Simulation summary

## Li1 O6 Ru1 Sr3 (space group R-3c)
r²SCAN results
mean atomic volume: 14 Å³/atom

## ordered Sb2Se0.75S2.25 (space group P-1)
r²SCAN+rVV10 results
calculated minimum direct band gap: 1.43 eV

## Al2 La1 (space group P6/mmm)
r²SCAN results
enthalpy of formation: -0.5 eV atom⁻¹
measured: Al2 La1 (Fd-3m): formation enthalpy = -36.1 kcal/mol, or -0.522 eV/atom (298 K)

## Ga1 Pt1 Zr4 (space group I422), (211)-oriented surface
PET-MAD, on structures that it relaxed and DFT didn't results
remark: on the ZrPt side of (211), O next to Zr, H to Pt and Zr
MLIP energy of adjacent coadsorbed H2O fragments (MLIP-relaxed structures): -3.35 eV

## I1 O1 Rb4 (space group P4/nmm)
r²SCAN+rVV10 results
net magnetization: 0.0 μB per atom

## Be2 In1 Zr2 (space group P4/mbm), (211)-oriented surface
r²SCAN results
E_surf: 2.0 J/m²

## O4 Rh1 Ta1 (space group I41md)
HSE results
calculated minimum direct band gap: 2.76 eV
calculated band gap in the presence of spin-orbit coupling: 2.73 eV

## Cu2SnTe3 (space group Imm2)
r²SCAN results
enthalpy of formation: -0.2 eV atom⁻¹
measured: Cu2SnTe3 (phase not stated): formation enthalpy = -118.7 kJ/mol (298 K, EMF)

## O23 Pb24 Se1 (space group Amm2), (102)-oriented surface
r²SCAN+rVV10 results
E_surf: 0.3 J/m²

## La1 Lu1 O24 P4 S2 Ta2 (space group P1)
HSE results
enthalpy of formation: -2.5 eV atom⁻¹

## RbLi2PS4 (space group I-42m)
r²SCAN+rVV10 results
net magnetization: 0.0 μB per atom

## BaPd2PbAs (space group P4/nmm), (111) surface
r²SCAN results
E_surf: 0.6 J/m²

## F32 Hg7 Mn1 Rb16 (space group P4/mmm)
r²SCAN0 results
density: 5.11 g/cm³
formation energy with respect to competing phases: 14 meV/atom

## TbPdGa2 (space group Cmcm), (010) surface
r²SCAN results
E_surf: 1.2 J/m²

## Ga15Sn8TaO32 (space group P1), (10-1) surface
r²SCAN results
E_surf: 0.7 J/m²

## Al1 Si2 Y2 (space group Immm)
r²SCAN results
net magnetization: 0.0 μB per atom

## CrVO4-type VPO4
r²SCAN+U+rVV10 results
net magnetization: 0.0 μB per atom

## Au5 Cu2 In1 (space group I4/mmm)
r²SCAN results
net magnetization: 0.0 μB per atom

## Hg2Cd3SeS4 (space group I-4m2), Sb on S's site
the study of a defect (r²SCAN+rVV10, against HSE06's band edges) results
defect formation energy (DFE) with EF at the center of the band gap, under defect-favoring growth conditions: 1.67 eV
formation energy of the defect on its preferred site (Fermi level at midgap, most favourable chemical potentials): 1.67 eV

## HfCuGe2 (space group P4/nmm)
r²SCAN+rVV10 results
area-weighted mean surface energy from the Wulff construction: 1.819 J/m²
percentage of total facet area from the dominant form in the equilibrium morphology: 20 %
flatness of the Wulff polyhedron: 1.01
elongation of the Wulff polyhedron: 1
degree of sphericity of the equilibrium crystal habit: 0.97
E_f of a 5 nm nanoparticle: -0.220 eV atom⁻¹

## Cd2 O1 Se1 (space group I-42d)
r²SCAN results
K0: 75 GPa

## Au3 I8 Rb3 (space group C2/c)
r²SCAN+rVV10 results
enthalpy of formation: -0.8 eV atom⁻¹

## Cr2 Li3 O6 V1 (space group C2/m), ion: H, by: interstitial, directions: 1
a search for hops corrected in HSE06 (with a learned potential, which alone relaxed some or all structures) results
hydrogen interstitial migration energy along the most favorable pathway (HSE06): 0.506 eV

## Ag1 In1 Mg2 S4 (space group Pmn21)
r²SCAN+U, scaled to measurement results
Eem(Mn²⁺) from r²SCAN+U: 2.17 eV